crystal, symmetry, functional, remark, ΔH_mix from the Pm-3n end members Cr and V [meV per atom]
V7Cr, "P-4m2, #115", LDA (VWN), doubtful: it includes the strain energy of another functional's geometry, 0.960